formula & space group & system & method & remark & result \\
\hline
lanthanum scandium chromium selenide (La2ScCrSe6) & P2_1/c & - & HSE06 hybrid DFT & - & optical dielectric constant 8.83; optical refractive index 2.97; optical anisotropy Δn 0.120; reflectivity below the band gap 0.246; electronic dipole polarizability 42.7 Å³ per formula unit \\
BaCaSi & P4/nmm & holes & HSE06 with spin–orbit coupling & - & Seebeck coefficient (1e+18 cm⁻³ doping, 900 K) -177 μV/K; Seebeck coefficient (1e+19 cm⁻³ doping, 900 K) 32 μV/K; Seebeck coefficient (1e+20 cm⁻³ doping, 900 K) 340 μV/K; Seebeck coefficient (1e+21 cm⁻³ doping, 900 K) 181 μV/K \\
Hf3B4 & Immm & - & r2SCAN meta-GGA & - & plasma energy ħω_p 4.4 eV; root-mean-square Fermi velocity 0.61 ×10⁶ m/s; density of states at the Fermi level for both spins 0.23 per eV per atom; electron-phonon interaction constant λ_el-ph 0.25; transport EPC parameter 0.29; phonon energy at which the cumulative transport electron-phonon coupling reaches half its total 21 meV \\
Ca2YSbO6 & R-3 & at 300 K & r2SCAN meta-GGA & - & a-axis κ_ph within one 100 nm crystallite 3.3 W m⁻¹ K⁻¹; lattice thermal conductivity κ_L of an individual 100 nm crystallite along the b axis 3.3 W m⁻¹ K⁻¹; lattice contribution to the thermal conductivity along c within one grain of size 100 nm 2.5 W m⁻¹ K⁻¹ \\
barium lanthanum gallium selenide (BaLaGaSe4) & P2_1/m & - & r²SCAN+rVV10 & has imaginary modes; without LO-TO splitting & ω_max(Γ) 273 cm-1 \\
AgAlP2S6 & Fdd2 & - & r2SCAN meta-GGA & - & vibrational free energy at 50 K 48 meV atom⁻¹; vibrational free energy at 100 K 44 meV atom⁻¹; vibrational free energy at 200 K 28 meV atom⁻¹; vibrational free energy at 298 K 3 meV atom⁻¹; vibrational free energy at 600 K -113 meV atom⁻¹; vibrational free energy at 1000 K -324 meV atom⁻¹ \\
NiMnO2(OH) & Cmc2_1 & - & r²SCAN+U and HSE06 & - & 44 component of the elastic stiffness tensor in Voigt notation 54.8 GPa; 55 component of the elastic stiffness tensor in Voigt notation 57.8 GPa; 66 component of the elastic stiffness tensor in Voigt notation 64.3 GPa \\
Dy2S3 (dysprosium(III) sulfide) & Pnma & at 600 K & r2SCAN meta-GGA & - & phonon thermal conductivity along the a axis 1.1 W m⁻¹ K⁻¹; κ_ph ∥ b 1.9 W m⁻¹ K⁻¹; c-axis phonon thermal conductivity k_ph 0.97 W m⁻¹ K⁻¹ \\
Cr2AlC MAX phase & P63/mmc & - & r2SCAN meta-GGA & - & Cr root mean square displacement (1D RMSD) at 298 K 0.054 Å; Al root mean square displacement (1D RMSD) at 298 K 0.070 Å; C root mean square displacement (1D RMSD) at 298 K 0.062 Å \\
HfMoO4 & C2/m & - & r²SCAN+U & - & largest phonon frequency in the Brillouin zone 796 cm-1; mean phonon frequency 363 cm-1; Θ_D from the first moment of the phonon DOS 696 K; widest gap in the phonon density of states 22 cm-1; vibrational energy at 0 K 67.5 meV atom⁻¹; c_V(298 K) 0.336 kJ/(kg K) \\
ordered W0.5Mo0.5Se2 & P-6m2 & W 4f7/2 level & HSE06 hybrid DFT & - & binding energy E_B (E_VBM = 0) 31.49 eV \\
lanthanum zinc platinum oxide (La2ZnPtO6) & P2_1/c & at 300 K & r2SCAN meta-GGA & - & a-axis κ_ph within one 100 nm crystallite 3.0 W m⁻¹ K⁻¹; lattice thermal conductivity κ_L of an individual 100 nm crystallite along the b axis 2.6 W m⁻¹ K⁻¹; lattice contribution to the thermal conductivity along c within one grain of size 100 nm 3.1 W m⁻¹ K⁻¹ \\